DFT results

PET-OMat-S (machine-learned potential) run on ZnLi₃Co₈Ge₄ in I4/mmm finished: heat of formation = -0.1 eV per atom
HSE06 hybrid DFT run on AlIn₄Ti₅ in P4/mmm (remark: doubtful: it includes the strain energy of another functional's geometry) finished: heat of formation = -0.3 eV per atom
r²SCAN+SOC run on Nb4Ru5Ir in P-1 finished: heat of formation = -0.3 eV per atom
DFT (PBEsol) run on Ag₂PtRh₂Pd in C2/m finished: heat of formation = 0.1 eV per atom
DFT (PBEsol) run on Ta2Nb2C5 in Cm finished: heat of formation = -0.1 eV per atom
DFT-LDA run on GaCoMnNb in F4̄3m (remark: doubtful: it includes the strain energy of another functional's geometry) finished: heat of formation = -0.3 eV per atom
HSE06 hybrid DFT run on Ru₆TiSi₅ in Cmmm (remark: doubtful: it includes the strain energy of another functional's geometry) finished: heat of formation = -0.9 eV per atom
PET-OMat-S (machine-learned potential) run on BiAu in P6₃/mmc finished: heat of formation = 0.0 eV per atom